Simulation summary

freestanding Hf$_{0.5}$Zr$_{0.5}$O$_2$ membrane with (101) faces and 8 cation layers, derived from the polar oIII polymorph (Pca2_1), polar axis [001], Hf planes alternating with Zr planes, O → 2 Cl substitution at a coverage of 1 per 37 Å² on each surface
functional: PBEsol on r2SCAN+rVV10 geometries
remark: not checked against measurements; includes the effect of the field from its faces' net charge; it may have no barrier to the lower form; only metastable
surface excess energy per unit area, averaged over the top and bottom surfaces and referenced to the crystal and free HCl and H$_2$O at 0 K: 0.766 J/m^2
E − E$_{ref}$ (ref.: bulk monoclinic P21/c with isolated HCl and H$_2$O at 0 K): 275.3 meV per cation

a free-standing (011) film of 3 cation layers cut from antipolar orthorhombic (Pbca) ZrO2, indexed on a 10.1 × 5.3 × 5.1 Å cell, bare
functional: LDA on r2SCAN+rVV10 geometries
remark: not checked against measurements; the film left that phase as it relaxed, and what it became depends on the search
surface excess energy per unit area relative to the parent crystal, averaged over both sides: 1.478 J/m^2
energy above the bulk monoclinic (P21/c) polymorph: 1159.0 meV per cation